Compound; Symmetry; Theory; Result
C17H14FIO2S; P-1; r2SCAN+rVV10; "effective hole mass along a direction 6° from the a axis 3.5 m₀; m_h* (9° from c) 20 m₀"
KLi2Np3S8; R3m; r2SCAN+rVV10 shifted to the HSE06 gap; "computed offset of the absorption onset above the band gap 0.07 eV; energy at which direct absorption first reaches 10 per micrometre 1.62 eV; direct contribution to the absorption coefficient at 589 nm 13 per μm; ideal PCE at 0.5 μm absorber thickness (direct transitions only) 31.1 %"
La₂PdGe (lanthanum palladium germanide); P2₁/m; r²SCAN; "Fermi-level DOS projected onto La 5d orbitals (per eV per La atom) 0.39; Fermi-level DOS projected onto La 4f orbitals (per eV per La atom) 0.057; Fermi-level DOS projected onto Pd 4d orbitals (per eV per Pd atom) 0.088; Fermi-level DOS projected onto Ge 4s orbitals (per eV per Ge atom) 0.017; Fermi-level DOS projected onto Ge 4p orbitals (per eV per Ge atom) 0.29"
Hf₂CuP (hafnium copper phosphide); P2₁/m; r²SCAN; "elastic tensor component C44 143 GPa; elastic tensor component C55 95.3 GPa; elastic tensor component C66 109 GPa; elastic tensor component C15 -6.3 GPa; elastic tensor component C25 9.7 GPa; elastic tensor component C35 -13.3 GPa"
K₂(H₃PO₄)(SeO₄); Pc; r²SCAN; "d_NN(H–O) 1.02 Å; d_NN(P–O) 1.48 Å; d_NN(Se–O) 1.63 Å; d_NN(K–O) 2.71 Å"
TlSrTiBr6; Cc; r2SCAN+U+rVV10; "hole mass 9° off [101̄] 4.8 m₀; hole mass 18° off [101] 19 m₀; effective mass of holes in the b direction 31 m₀"
Ti2Pt3Cu3; R32; r²SCAN; bulk modulus 181 GPa
Sn₃(AsO₄)F₃; R3; r²SCAN; "number of electrons in occupied 4p states per As atom 1.2; mean energy of the filled arsenic 4p states measured from the valence band edge -5.32 eV; number of electrons in occupied 2p states per O atom 5.0; mean energy of the filled oxygen 2p states measured from the valence band edge -3.16 eV; number of electrons in occupied 2p states per F atom 5.6; mean energy of the filled fluorine 2p states measured from the valence band edge -4.09 eV"
NbPdP₂ (niobium palladium phosphide); Pnma; r²SCAN; "Fermi-level DOS projected onto Nb 4d orbitals (per eV per Nb atom) 0.37; Fermi-level DOS projected onto Pd 4d orbitals (per eV per Pd atom) 0.14; Fermi-level DOS projected onto P 3p orbitals (per eV per P atom) 0.14"
BaMgSn; P63/mmc; r²SCAN; "E_above_hull 91 meV per atom; energy of cohesion 2.94 eV per atom; theoretical density 4.38 g/cm3; formation energy with SOC -0.610 eV per atom"
Cu5Si2; Cmcm; r²SCAN; "real part ε_1 of the complex permittivity for 633 nm light -15; imaginary part of the dielectric constant at a wavelength of 633 nm 4.9"
ordered Sr₀.₅Ca₀.₅La; R3m; r²SCAN; "imaginary dielectric function ε_2 (interband only) at 0.5 eV 54; imaginary dielectric function ε_2 (interband only) at 0.75 eV 41; imaginary dielectric function ε_2 (interband only) at 1 eV 32; imaginary dielectric function ε_2 (interband only) at 1.25 eV 24; imaginary dielectric function ε_2 (interband only) at 1.5 eV 24; imaginary dielectric function ε_2 (interband only) at 2 eV 15"
C₉H₁₇NO₂; P1̄; HSE; "computed min. direct gap 6.73 eV; computed fundamental gap including spin–orbit effects 6.66 eV"
Rh₂Pt₂Zn intermetallic; C2/m; r²SCAN; DOS at E_F 0.86 per eV per atom
Sr₃Au₃Ga intermetallic; C2/m; r²SCAN; DOS at E_F 0.60 per eV per atom
Cs₂GdHoSe₄ (cesium gadolinium holmium selenide); P3̄m1; r2SCAN+rVV10; formation energy per atom -2.03 eV per atom
CuAu2InTe4; I-42m; r2SCAN+rVV10; bulk modulus 59 GPa
Ba₂PtAgZn intermetallic; P2₁/m; r²SCAN; "imaginary dielectric function ε_2 (interband only) at 3 eV 7.8; imaginary dielectric function ε_2 (interband only) at 5 eV 3.6"
Nb4GeSiC2; P-6m2; r²SCAN; mean atomic volume 14.1 Å³/atom
Li₂Mn₃O₇ (lithium manganese oxide); P1̄; r2SCAN+U; Curie–Weiss temperature 70 K
CuMnIO₆; P4₂nm; r²SCAN; "average Bader volume per Cu atom 8.4 Å^3; average Bader volume per Mn atom 7.6 Å^3; average Bader volume per I atom 9.2 Å^3; average Bader volume per O atom 11.9 Å^3"
Ca₂Ag₅Al₄ intermetallic; Fmmm; r²SCAN; "number of electrons in occupied 4d states per Ag atom 9.8; occupied Ag 4d band centre relative to E_F -5.51 eV; number of electrons in occupied 3p states per Al atom 2.7; occupied Al 3p band centre relative to E_F -2.80 eV"
CsK₂CuS₂ (cesium potassium copper sulfide); Pnnm; r2SCAN+rVV10 shifted to the HSE06 gap; "energy at which direct absorption first reaches 1 per micrometre 3.68 eV; computed offset of the absorption onset above the band gap 0.27 eV; energy at which direct absorption first reaches 10 per micrometre 3.92 eV; direct contribution to the absorption coefficient at 589 nm 0.00 per μm; ideal PCE at 0.5 μm absorber thickness (direct transitions only) 0.5 %"
Tl₃Y₂PuSe₆ (thallium yttrium plutonium selenide); C2/m; r2SCAN+rVV10 shifted to the HSE06 gap; "computed offset of the absorption onset above the band gap 0.47 eV; energy at which direct absorption first reaches 10 per micrometre 3.51 eV; direct contribution to the absorption coefficient at 589 nm 0.00 per μm; ideal PCE at 0.5 μm absorber thickness (direct transitions only) 9.7 %"